compound & symmetry & case & method & result \\
\hline
CaMgSn & Pnma & - & r²SCAN & density 3.77 g/cc; decomposition energy ΔEd (compound minus competing phases) -90 meV/atom; E_coh 2.99 eV per atom; DOS at the Fermi level 0.04 per eV per atom \\
K₂Fe₂Cr₃O₉ & P3̄m1 & - & r²SCAN+U & maximum local magnetic moment 3.67 Bohr magnetons; net magnetization 0.00 T; magnitude of the spin polarization at the Fermi level 0.0 %; energy of the lowest non-ferromagnetic order relative to the ferromagnetic state -109 meV per magnetic atom \\
KLiV₂O₆ & C2/c & - & r²SCAN & volume 13.8 A^3/atom \\
RhSn & P6₃/mmc & - & r²SCAN & compression modulus 147 GPa \\
MoIrAl₂ & P4/nmm & - & GGA-PBE & net magnetic moment μ 0.00 μB per atom \\
Nowotny–Juza LiCdP & - & - & r²SCAN & density 4.42 g/cc; E_coh 2.58 eV per atom \\
KPS₃ & R3m & - & r²SCAN+rVV10 & heat of formation -0.73 eV per atom \\
ScTiVH₇ & Cmcm & - & r²SCAN & volume 6.9 A^3/atom \\
β-MoB & Cmcm & - & r²SCAN & net magnetic moment μ 0.00 μB per atom \\
Np₂Rh₁₀As₇ & I4/mmm & - & GGA-PBE & maximum local magnetic moment 3.76 Bohr magnetons; net magnetization 0.00 T; magnitude of the spin polarization at the Fermi level 0.0 %; energy of the lowest non-ferromagnetic order relative to the ferromagnetic state -9 meV per magnetic atom \\
La₂ZnNiO₅ & Ima2 & element: Ni & PBEsol+U+V (U and V by linear response) & PBEsol+U+V band gap 2.69 eV \\
Mg₃NiS₄ & Pm3̄m & - & r²SCAN+rVV10 & volume 16.6 A^3/atom \\